First-principles data

Q: What does r2SCAN+rVV10 give for Hg₃Cs₂Ge₂S₈ (P1̄) (at 300 kelvin)?
A: The frequency below which heat is carried (50%) is 19 cm-1 and the frequency below which heat is carried (90%) is 64 cm-1.